Calculated properties

* otherwise H-covered Si(110), band of the scissor of SiH2 bonded to Cl and Ge (one mode per cell) at the reacting site before the step SiH2Cl* → SiH* + HCl(g) (at two bonded surface atoms (Ge-SiH2Cl and Ge-H)), 1.3 nm² cell: PBEsol (remark: not checked against measurements) IR intensity per cell with the field normal to the surface 2.6 km/mol